- clean (001) surface of silicon with 2×1 periodicity, reaction GeH3SiH3(g) → GeH3* + SiH3* (dissociative adsorption; the two halves go to opposite ends of two neighbouring dimers) at whichever two nearby dimer atoms give the lowest path (bare Si and bare Si), surface cell area 2.36 nm²: HSE06-D3(BJ)//r2SCAN+rVV10 (remark: not checked against measurements) pre-reaction adsorption energy, negative when bound -0.91 eV, energy of the product at the best site found, relative to the separated reactants -2.75 eV